Simulation summary

r²SCAN+rVV10 run on Mo2Cu2S5 (P-1, No. 2) finished: ΔHf = -0.70 eV atom⁻¹